SrVO3 (P21/m)
functional: r2SCAN
incompressibility: 85 GPa